{"compound": "tetragonal F2Ra2Se", "space_group": "I4/mmm", "method": "HSE06", "remark": "doubtful: it includes the strain energy of another functional's geometry", "formation energy per atom [eV/atom]": -3.17}